First-principles data

| compound | case | functional | remark | result |
|---|---|---|---|---|
| one HCl molecule on free-standing monolayer h-BN with a triangular nine-atom hole (six B and three N) whose 9 rim atoms each carry one H | in its physisorption well | r²SCAN+rVV10 | the molecule can also react with the sheet | distance between the center of mass and the sheet midplane 1.27 Å; lateral offset d∥ of the centre of mass relative to the defect centre 1.06 Å; angle between the line from the molecule's Cl to its H and the normal that points away from the sheet 135 degrees; Bader charge of the molecule -0.09 e; closest H(molecule)···N(sheet) contact 1.70 Å; Cl-H bond length in the molecule 1.356 Å |
| one H2 molecule on free-standing graphene with a divacancy whose 4 rim atoms are replaced by O | at the transition state for passing through | r²SCAN+rVV10 | - | distance between the center of mass and the sheet midplane 0.00 Å; lateral offset d∥ of the centre of mass relative to the defect centre 0.00 Å; acute angle between the molecule's axis and the sheet's normal 9 degrees; Bader charge of the molecule 0.03 e; closest H(molecule)···O(sheet) contact 2.02 Å; H-H bond length in the molecule 0.719 Å |
| single CH4 molecule on pristine free-standing 2D SiO2 (hexagonal bilayer) | at the transition state for passing through | r²SCAN+rVV10 | - | distance between the center of mass and the sheet midplane 2.06 Å; Bader charge of the molecule -0.01 e; closest H(molecule)···Si(sheet) contact 2.33 Å; closest H(molecule)···O(sheet) contact 1.96 Å; longest C-H bond length in the molecule 1.085 Å; enlargement of the opening, measured as the mean in-plane movement of the guest's nearest neighbours away from it 0.09 Å |